compound & symmetry & theory & remark & result \\
\hline
Y2AgSn & Amm2, #38 & r²SCAN & metallic, and in good metals electrons carry most of the heat & electronic contribution to the thermal conductivity at room temperature (Wiedemann–Franz law) 17 W m-1 K-1; Pugh's ratio B/G 1.80; speed of sound (longitudinal) 4.34 km s⁻¹; sound velocity vT (shear mode) 2.45 km s⁻¹; mean acoustic wave velocity 2.73 km s⁻¹; Debye temperature θD 272 K; κph,min 0.58 W m-1 K-1 \\
LaNi2Al5 & Immm, #71 & r²SCAN & metallic, and in good metals electrons carry most of the heat & electronic contribution to the thermal conductivity at room temperature (Wiedemann–Franz law) 64 W m-1 K-1; Pugh's ratio B/G 1.52; speed of sound (longitudinal) 6.32 km s⁻¹; sound velocity vT (shear mode) 3.74 km s⁻¹; mean acoustic wave velocity 4.14 km s⁻¹; Debye temperature θD 480 K; κph,min 1.2 W m-1 K-1 \\
DyPd2Si2 & I4/mmm & r²SCAN & metallic, and in good metals electrons carry most of the heat & electronic contribution to the thermal conductivity at room temperature (Wiedemann–Franz law) 51 W m-1 K-1; Pugh's ratio B/G 2.43; speed of sound (longitudinal) 5.12 km s⁻¹; sound velocity vT (shear mode) 2.64 km s⁻¹; mean acoustic wave velocity 2.96 km s⁻¹; Debye temperature θD 343 K; κph,min 0.88 W m-1 K-1 \\
hexagonal ZrP & P63/mmc & r²SCAN & metallic, and in good metals electrons carry most of the heat & electronic contribution to the thermal conductivity at room temperature (Wiedemann–Franz law) 25 W m-1 K-1; Pugh's ratio B/G 1.65; speed of sound (longitudinal) 6.89 km s⁻¹; sound velocity vT (shear mode) 3.98 km s⁻¹; mean acoustic wave velocity 4.42 km s⁻¹; Debye temperature θD 496 K; κph,min 1.2 W m-1 K-1 \\
IrCu2Al4 & Cmmm & r²SCAN & metallic, and in good metals electrons carry most of the heat & electronic contribution to the thermal conductivity at room temperature (Wiedemann–Franz law) 76 W m-1 K-1; Pugh's ratio B/G 1.58; speed of sound (longitudinal) 6.25 km s⁻¹; sound velocity vT (shear mode) 3.66 km s⁻¹; mean acoustic wave velocity 4.05 km s⁻¹; Debye temperature θD 497 K; κph,min 1.3 W m-1 K-1 \\
Hf2WIn & P4/mmm, #123 & r²SCAN & metallic, and in good metals electrons carry most of the heat & electronic contribution to the thermal conductivity at room temperature (Wiedemann–Franz law) 26 W m-1 K-1; Pugh's ratio B/G 2.06; speed of sound (longitudinal) 4.10 km s⁻¹; sound velocity vT (shear mode) 2.23 km s⁻¹; mean acoustic wave velocity 2.49 km s⁻¹; Debye temperature θD 273 K; κph,min 0.65 W m-1 K-1 \\
Hf2GaN & R3m, #160 & r²SCAN & metallic, and in good metals electrons carry most of the heat & electronic contribution to the thermal conductivity at room temperature (Wiedemann–Franz law) 31 W m-1 K-1; Pugh's ratio B/G 1.49; speed of sound (longitudinal) 5.17 km s⁻¹; sound velocity vT (shear mode) 3.08 km s⁻¹; mean acoustic wave velocity 3.41 km s⁻¹; Debye temperature θD 407 K; κph,min 1.0 W m-1 K-1 \\
HfTiNbSn & P4mm, #99 & r²SCAN & metallic, and in good metals electrons carry most of the heat & electronic contribution to the thermal conductivity at room temperature (Wiedemann–Franz law) 21 W m-1 K-1; Pugh's ratio B/G 2.33; speed of sound (longitudinal) 4.62 km s⁻¹; sound velocity vT (shear mode) 2.41 km s⁻¹; mean acoustic wave velocity 2.70 km s⁻¹; Debye temperature θD 299 K; κph,min 0.73 W m-1 K-1 \\
ZrGaAl2 & I4/mmm, #139 & r²SCAN & metallic, and in good metals electrons carry most of the heat & electronic contribution to the thermal conductivity at room temperature (Wiedemann–Franz law) 62 W m-1 K-1; Pugh's ratio B/G 1.27; speed of sound (longitudinal) 6.67 km s⁻¹; sound velocity vT (shear mode) 4.13 km s⁻¹; mean acoustic wave velocity 4.56 km s⁻¹; Debye temperature θD 523 K; κph,min 1.2 W m-1 K-1 \\
Zr4PdGa & I422, #97 & r²SCAN & metallic, and in good metals electrons carry most of the heat & electronic contribution to the thermal conductivity at room temperature (Wiedemann–Franz law) 7.1 W m-1 K-1; Pugh's ratio B/G 7.11; speed of sound (longitudinal) 4.38 km s⁻¹; sound velocity vT (shear mode) 1.51 km s⁻¹; mean acoustic wave velocity 1.71 km s⁻¹; Debye temperature θD 187 K; κph,min 0.55 W m-1 K-1 \\
Pd7P3 & R-3 & r²SCAN & metallic, and in good metals electrons carry most of the heat & electronic contribution to the thermal conductivity (WF law, PBEsol, 300 K) 11 W m-1 K-1; Pugh's ratio B/G 5.62; speed of sound (longitudinal) 4.62 km s⁻¹; sound velocity vT (shear mode) 1.75 km s⁻¹; mean acoustic wave velocity 1.99 km s⁻¹; Debye temperature θD 241 K; κph,min 0.75 W m-1 K-1 \\
NdPt3B & P4mm & r²SCAN & metallic, and in good metals electrons carry most of the heat & electronic contribution to the thermal conductivity at room temperature (Wiedemann–Franz law) 88 W m-1 K-1; Pugh's ratio B/G 2.81; speed of sound (longitudinal) 4.28 km s⁻¹; sound velocity vT (shear mode) 2.10 km s⁻¹; mean acoustic wave velocity 2.36 km s⁻¹; Debye temperature θD 276 K; κph,min 0.73 W m-1 K-1 \\
SrPt3Zn2 & P6/mmm, #191 & r²SCAN & metallic, and in good metals electrons carry most of the heat & electronic contribution to the thermal conductivity at room temperature (Wiedemann–Franz law) 73 W m-1 K-1; Pugh's ratio B/G 2.08; speed of sound (longitudinal) 4.25 km s⁻¹; sound velocity vT (shear mode) 2.30 km s⁻¹; mean acoustic wave velocity 2.56 km s⁻¹; Debye temperature θD 291 K; κph,min 0.71 W m-1 K-1 \\
Ti4GaSnN2 & P-6m2, #187 & r²SCAN & metallic, and in good metals electrons carry most of the heat & electronic contribution to the thermal conductivity at room temperature (Wiedemann–Franz law) 27 W m-1 K-1; Pugh's ratio B/G 1.63; speed of sound (longitudinal) 6.94 km s⁻¹; sound velocity vT (shear mode) 4.03 km s⁻¹; mean acoustic wave velocity 4.47 km s⁻¹; Debye temperature θD 558 K; κph,min 1.5 W m-1 K-1 \\
HfTi2P & Cmcm, #63 & r²SCAN & metallic, and in good metals electrons carry most of the heat & electronic contribution to the thermal conductivity at room temperature (Wiedemann–Franz law) 18 W m-1 K-1; Pugh's ratio B/G 1.75; speed of sound (longitudinal) 5.91 km s⁻¹; sound velocity vT (shear mode) 3.36 km s⁻¹; mean acoustic wave velocity 3.74 km s⁻¹; Debye temperature θD 437 K; κph,min 1.1 W m-1 K-1 \\
V4GaC2P & P-6m2 & r²SCAN & metallic, and in good metals electrons carry most of the heat & electronic contribution to the thermal conductivity at room temperature (Wiedemann–Franz law) 26 W m-1 K-1; Pugh's ratio B/G 1.47; speed of sound (longitudinal) 8.09 km s⁻¹; sound velocity vT (shear mode) 4.83 km s⁻¹; mean acoustic wave velocity 5.34 km s⁻¹; Debye temperature θD 706 K; κph,min 1.9 W m-1 K-1 \\
Hf5TiC6 & C2/m, #12 & r²SCAN & metallic, and in good metals electrons carry most of the heat & electronic contribution to the thermal conductivity at room temperature (Wiedemann–Franz law) 49 W m-1 K-1; Pugh's ratio B/G 1.28; speed of sound (longitudinal) 6.58 km s⁻¹; sound velocity vT (shear mode) 4.07 km s⁻¹; mean acoustic wave velocity 4.49 km s⁻¹; Debye temperature θD 581 K; κph,min 1.6 W m-1 K-1 \\
NbW2Mo5 & I4/mmm, #139 & r²SCAN & metallic, and in good metals electrons carry most of the heat & electronic contribution to the thermal conductivity at room temperature (Wiedemann–Franz law) 160 W m-1 K-1; Pugh's ratio B/G 2.17; speed of sound (longitudinal) 6.00 km s⁻¹; sound velocity vT (shear mode) 3.20 km s⁻¹; mean acoustic wave velocity 3.58 km s⁻¹; Debye temperature θD 423 K; κph,min 1.1 W m-1 K-1 \\
Fe3Al13 & R3c, #161 & r²SCAN & metallic, and in good metals electrons carry most of the heat & electronic contribution to the thermal conductivity at room temperature (Wiedemann–Franz law) 3.9 W m-1 K-1; Pugh's ratio B/G 1.73; speed of sound (longitudinal) 7.71 km s⁻¹; sound velocity vT (shear mode) 4.40 km s⁻¹; mean acoustic wave velocity 4.89 km s⁻¹; Debye temperature θD 600 K; κph,min 1.6 W m-1 K-1 \\
Nb3Ge2 & P4/mbm, #127 & r²SCAN & metallic, and in good metals electrons carry most of the heat & electronic contribution to the thermal conductivity at room temperature (Wiedemann–Franz law) 11 W m-1 K-1; Pugh's ratio B/G 1.93; speed of sound (longitudinal) 6.14 km s⁻¹; sound velocity vT (shear mode) 3.40 km s⁻¹; mean acoustic wave velocity 3.79 km s⁻¹; Debye temperature θD 441 K; κph,min 1.1 W m-1 K-1 \\
ScHfCoRu & F-43m, #216 & r²SCAN & metallic, and in good metals electrons carry most of the heat & electronic contribution to the thermal conductivity at room temperature (Wiedemann–Franz law) 110 W m-1 K-1; Pugh's ratio B/G 1.97; speed of sound (longitudinal) 5.14 km s⁻¹; sound velocity vT (shear mode) 2.83 km s⁻¹; mean acoustic wave velocity 3.15 km s⁻¹; Debye temperature θD 372 K; κph,min 0.94 W m-1 K-1 \\
SrNiCuGa & R3m, #160 & r²SCAN & metallic, and in good metals electrons carry most of the heat & electronic contribution to the thermal conductivity at room temperature (Wiedemann–Franz law) 64 W m-1 K-1; Pugh's ratio B/G 2.24; speed of sound (longitudinal) 4.29 km s⁻¹; sound velocity vT (shear mode) 2.27 km s⁻¹; mean acoustic wave velocity 2.54 km s⁻¹; Debye temperature θD 278 K; κph,min 0.67 W m-1 K-1 \\
ZrRh4Zn2Al & P4/mmm, #123 & r²SCAN & metallic, and in good metals electrons carry most of the heat & electronic contribution to the thermal conductivity at room temperature (Wiedemann–Franz law) 84 W m-1 K-1; Pugh's ratio B/G 2.28; speed of sound (longitudinal) 5.71 km s⁻¹; sound velocity vT (shear mode) 3.01 km s⁻¹; mean acoustic wave velocity 3.36 km s⁻¹; Debye temperature θD 413 K; κph,min 1.1 W m-1 K-1 \\
NiAs-type ScTe & P63/mmc & r2SCAN+rVV10 & metallic, and in good metals electrons carry most of the heat & r²SCAN Wiedemann-Franz electronic thermal conductivity κel at room temperature 17 W m-1 K-1; Pugh's ratio B/G 1.81; speed of sound (longitudinal) 4.64 km s⁻¹; sound velocity vT (shear mode) 2.62 km s⁻¹; mean acoustic wave velocity 2.91 km s⁻¹; Debye temperature θD 295 K; κph,min 0.64 W m-1 K-1 \\
SrLaCu2As2 & P-3m1, #164 & r²SCAN & metallic, and in good metals electrons carry most of the heat & electronic contribution to the thermal conductivity at room temperature (Wiedemann–Franz law) 9.3 W m-1 K-1; Pugh's ratio B/G 1.52; speed of sound (longitudinal) 4.75 km s⁻¹; sound velocity vT (shear mode) 2.81 km s⁻¹; mean acoustic wave velocity 3.11 km s⁻¹; Debye temperature θD 331 K; κph,min 0.74 W m-1 K-1 \\
TiVRh6 & P4/mmm, #123 & r²SCAN & metallic, and in good metals electrons carry most of the heat & electronic contribution to the thermal conductivity at room temperature (Wiedemann–Franz law) 71 W m-1 K-1; Pugh's ratio B/G 1.69; speed of sound (longitudinal) 6.61 km s⁻¹; sound velocity vT (shear mode) 3.81 km s⁻¹; mean acoustic wave velocity 4.23 km s⁻¹; Debye temperature θD 526 K; κph,min 1.4 W m-1 K-1 \\
Ca2Ni2Au & Immm, #71 & r²SCAN & metallic, and in good metals electrons carry most of the heat & electronic contribution to the thermal conductivity at room temperature (Wiedemann–Franz law) 53 W m-1 K-1; Pugh's ratio B/G 2.49; speed of sound (longitudinal) 4.18 km s⁻¹; sound velocity vT (shear mode) 2.14 km s⁻¹; mean acoustic wave velocity 2.40 km s⁻¹; Debye temperature θD 266 K; κph,min 0.66 W m-1 K-1 \\
CoInSb & F-43m, #216 & r²SCAN & metallic, and in good metals electrons carry most of the heat & electronic contribution to the thermal conductivity at room temperature (Wiedemann–Franz law) 38 W m-1 K-1; Pugh's ratio B/G 1.84; speed of sound (longitudinal) 3.93 km s⁻¹; sound velocity vT (shear mode) 2.21 km s⁻¹; mean acoustic wave velocity 2.46 km s⁻¹; Debye temperature θD 272 K; κph,min 0.64 W m-1 K-1 \\
Ti6PdAu & Pm-3, #200 & r²SCAN & metallic, and in good metals electrons carry most of the heat & electronic contribution to the thermal conductivity at room temperature (Wiedemann–Franz law) 13 W m-1 K-1; Pugh's ratio B/G 2.25; speed of sound (longitudinal) 5.48 km s⁻¹; sound velocity vT (shear mode) 2.90 km s⁻¹; mean acoustic wave velocity 3.24 km s⁻¹; Debye temperature θD 380 K; κph,min 0.98 W m-1 K-1 \\
Ba2Ga7Sn & P-4m2, #115 & r²SCAN & metallic, and in good metals electrons carry most of the heat & electronic contribution to the thermal conductivity at room temperature (Wiedemann–Franz law) 40 W m-1 K-1; Pugh's ratio B/G 1.63; speed of sound (longitudinal) 3.88 km s⁻¹; sound velocity vT (shear mode) 2.26 km s⁻¹; mean acoustic wave velocity 2.50 km s⁻¹; Debye temperature θD 260 K; κph,min 0.57 W m-1 K-1 \\
LaMgCu & P-62m & r²SCAN & metallic, and in good metals electrons carry most of the heat & electronic contribution to the thermal conductivity at room temperature (Wiedemann–Franz law) 8.4 W m-1 K-1; Pugh's ratio B/G 3.19; speed of sound (longitudinal) 3.68 km s⁻¹; sound velocity vT (shear mode) 1.73 km s⁻¹; mean acoustic wave velocity 1.95 km s⁻¹; Debye temperature θD 201 K; κph,min 0.48 W m-1 K-1 \\
CaMgAg & Pnma & r²SCAN & metallic, and in good metals electrons carry most of the heat & electronic contribution to the thermal conductivity at room temperature (Wiedemann–Franz law) 60 W m-1 K-1; Pugh's ratio B/G 2.49; speed of sound (longitudinal) 4.09 km s⁻¹; sound velocity vT (shear mode) 2.09 km s⁻¹; mean acoustic wave velocity 2.34 km s⁻¹; Debye temperature θD 239 K; κph,min 0.54 W m-1 K-1 \\